* KCaSiO₃(OH) (space group P2₁): r²SCAN+rVV10 modulus of elasticity in shear 45 GPa, Young's modulus of elasticity 113 GPa
* Bi₃In₂Se₇I (space group Pnma): a photovoltaic cell's simulation (drift-diffusion, with HSE06's gap and AMSET on r²SCAN's bands) PCE under a 638 nm laser 31.5 %, FF (laser, λ = 638 nm) 71 %, I_sc per watt of incident laser power at 638 nm 476 mA/W, open-circuit voltage under 638 nm laser illumination 0.93 V
* AgSnF₆ (space group P1̄): HSE06 theoretical smallest direct gap 2.82 eV
* Mn₁₂Fe₁₇ (space group I4̄3m): PBEsol+DMFT at 600 K with a fixed double counting, paramagnetic PM-state E_gap (DMFT) 0.0 eV, maximum DMFT instantaneous local moment √⟨m_z²⟩ 2.66 μB, largest long-lived local moment along one axis in paramagnetic DMFT 2.30 μB
* Sr₂NdRuO₆ (space group Pc): HSE06 (remark: 4f levels left out) theoretical smallest direct gap 2.98 eV
* Cd₅TeSe₄(1 2 0) surface (space group I4̄): r²SCAN+rVV10 specific surface energy 0.5 J/m2
* C₁₅H₁₄ON₂ (space group P1̄): r²SCAN+D4 total magnetic moment per atom 0.0 Bohr magnetons per atom
* hexagonal perovskite barium nickelate: r²SCAN+U ρ_calc 6.13 g/cc, decomposition energy (negative if stable) -69 meV per atom
* Tl₂Ag₂GeTe₄ (space group P2/c): HSE06 theoretical band gap 0.0 eV
* strontium thiocyanate (space group C2/c): diffusion Monte Carlo on cohesion (with LDA's fixed nodes) DMC cohesive energy 5.16 eV atom⁻¹
* ScNi₃(1 1 1) surface (space group Pm3̄m): r2SCAN specific surface energy 2.0 J/m2
* SrZrNi2As2 (space group P63/mmc): r²SCAN+rVV10 V/N 18 Å³/atom
* orthorhombic CrVO4 (space group Cmcm): r²SCAN+U ρ_calc 4.01 g/cc, decomposition energy (negative if stable) -6 meV per atom
* MgMo₂O₄ (space group Fd3̄m), u: 4.2, j: 0.64, double counting: following, bands: pbesol, kelvin: 600: PBEsol+DMFT at 600 K with U = 4.2 eV and J = 0.64 eV, paramagnetic PM-state E_gap (DMFT) 1.17 eV, largest long-lived local moment along one axis in paramagnetic DMFT 2.65 μB, maximum DMFT instantaneous local moment √⟨m_z²⟩ 2.85 μB
* TaCoNi2 (space group Pmmn), double counting: fixed, bands: r2scan, kelvin: 600: r²SCAN+DMFT at 600 K with a fixed double counting, paramagnetic PM-state E_gap (DMFT) 0.0 eV, DMFT mass enhancement 1.35, DMFT electronic specific heat coefficient per formula unit 5.4 mJ/(mol K²), largest long-lived local moment along one axis in paramagnetic DMFT 0.20 μB, maximum DMFT instantaneous local moment √⟨m_z²⟩ 1.40 μB
* BaCd₄Ge₃(1 0 1) surface (space group P4/mmm): r2SCAN vacuum work function 3.0 eV
* gamma-C2S(0 1 0) surface (space group Pnma): r²SCAN+rVV10 specific surface energy 1.3 J/m2
* SrV₂O₅ (space group Pmmn): r²SCAN+U V/N 13 Å³/atom
* Ba₂O(SO₄) (space group C2/m): r2SCAN formation enthalpy -2.5 eV atom⁻¹
* Ni₂ZrO₄ (space group Fd3̄m): PBEsol+DMFT at 600 K relative DMFT spectral weight of the magnetic ions at the poorer gap edge (taken as 0 for no gap or a gap set by a wide band) 32 %
* TiVGeC (space group P63mc): r2SCAN B_0 178 GPa
* NaCa₂ (space group P4/nmm): r2SCAN B_0 13 GPa
* YNiP₂ (space group Pnma): r2SCAN total magnetic moment per atom 0.0 Bohr magnetons per atom
* arsenic(V) sulfide (space group Fdd2): derived from diffusion Monte Carlo on cohesion (with LDA's fixed nodes) and from the RPA on formation and cohesion (on r²SCAN's orbitals) amount by which the random phase approximation underestimates the cohesive energy 0.06 eV atom⁻¹